First-principles data

| Crystal | Space group | Method | Remark | Mean electron effective mass [m_e] |
|---|---|---|---|---|
| CsKAuBi | Ama2 | r²SCAN+D3(BJ) | - | 0.24 |
| ordered Al2Se1.5S1.5 | Cm | r²SCAN+D4 | doubtful | 0.41 |